Computed values

According to harmonic transition-state theory on optB88-vdW//rev-vdW-DF2, (CH₃)₂NNH₂* → CH₃N(CH₂)NH₂* + H* on Ru(0001) with 0.6 p-cymene molecules per nm² preadsorbed (1.59 nm² cell, cymene: p-cymene) (remark: the same calculation in rev-vdW-DF2 missed its lab check on clean surfaces' barriers; any barrier to entering the layer is left out; may be too fast, as any rise to the separated fragments isn't counted) has a log10 of the reaction probability per collision from the gas (300 °C, if the layer doesn't block it) of 0.0. According to harmonic transition-state theory on r2SCAN+rVV10//rev-vdW-DF2, the Ir(acac)3* → Ir(CH₃C(O)CC(CH₃)O)(acac)2* + H* step on iridium (211) bearing 5.5 adsorbed NH per nm² (1.82 nm² cell, acac: acetylacetonate) (remark: the same calculation in rev-vdW-DF2 missed its lab check on clean surfaces' barriers; the layer rearranges into a higher form than its reference, and a lower one may exist; the search may have missed a lower arrangement of the layer; any barrier to entering the layer is left out; may be too fast, as any rise to the separated fragments isn't counted) has a log10 of the reaction probability per collision from the gas (300 °C, if the layer doesn't block it) of 0.0. According to harmonic transition-state theory on RPBE//rev-vdW-DF2, CH₃CH(CH₃)OH* dissociation to CH₃C(CH₃)OH* + H* on C₆H₆/Mo(110) with 1.7 C₆H₆ species/nm² (lateral cell area: 1.75 nm²) (remark: any barrier to entering the layer is left out; may be too fast, as any rise to the separated fragments isn't counted) has a log10 of the reaction probability per collision from the gas (300 °C, if the layer doesn't block it) of -15.0.